* monoclinic CeBaBr6 (Cc): r²SCAN+rVV10 shifted to the HSE06 gap calculated onset–gap separation (E_onset − E_gap) 0.15 eV, threshold energy for direct absorption of 10 per micrometer 2.83 eV, α_dir(589 nm) 0.00 per μm, limiting efficiency of a 0.5-micrometre-thick solar cell based on the direct absorption spectrum 10.9 %
* Cr2O5 (P-1): r²SCAN+U+rVV10 shifted to the HSE06 gap calculated onset–gap separation (E_onset − E_gap) 0.00 eV, threshold energy for direct absorption of 10 per micrometer 2.63 eV, α_dir(589 nm) 0.00 per μm, limiting efficiency of a 0.5-micrometre-thick solar cell based on the direct absorption spectrum 14.3 %
* monoclinic Cu3POSe3 (Cm): r²SCAN shifted to the HSE06 gap calculated onset–gap separation (E_onset − E_gap) 0.42 eV, threshold energy for direct absorption of 10 per micrometer 2.50 eV, α_dir(589 nm) 5.2 per μm, limiting efficiency of a 0.5-micrometre-thick solar cell based on the direct absorption spectrum 21.0 %
* monoclinic UAg2Ba2S5 (C2/m): r²SCAN+rVV10 shifted to the HSE06 gap calculated onset–gap separation (E_onset − E_gap) 0.25 eV, threshold energy for direct absorption of 10 per micrometer 3.31 eV, α_dir(589 nm) 0.00 per μm, limiting efficiency of a 0.5-micrometre-thick solar cell based on the direct absorption spectrum 15.1 %
* monoclinic KSbI4 (C2/m): r²SCAN+rVV10 shifted to the HSE06 gap calculated onset–gap separation (E_onset − E_gap) 0.27 eV, threshold energy for direct absorption of 10 per micrometer 2.76 eV, α_dir(589 nm) 0.00 per μm, limiting efficiency of a 0.5-micrometre-thick solar cell based on the direct absorption spectrum 14.3 %
* rhombohedral CrAuO2 (R-3m): r²SCAN+U shifted to the HSE06 gap calculated onset–gap separation (E_onset − E_gap) 0.54 eV, threshold energy for direct absorption of 10 per micrometer 2.81 eV, α_dir(589 nm) 0.00 per μm, limiting efficiency of a 0.5-micrometre-thick solar cell based on the direct absorption spectrum 5.7 %
* hexagonal BePo (P63mc): r²SCAN+rVV10 shifted to the HSE06 gap calculated onset–gap separation (E_onset − E_gap) 0.26 eV, threshold energy for direct absorption of 10 per micrometer 3.56 eV, α_dir(589 nm) 0.00 per μm, limiting efficiency of a 0.5-micrometre-thick solar cell based on the direct absorption spectrum 9.2 %
* BiMnGaO5 (Pbam): r²SCAN+U shifted to the HSE06 gap calculated onset–gap separation (E_onset − E_gap) 0.49 eV, threshold energy for direct absorption of 10 per micrometer 3.56 eV, α_dir(589 nm) 0.00 per μm, limiting efficiency of a 0.5-micrometre-thick solar cell based on the direct absorption spectrum 8.0 %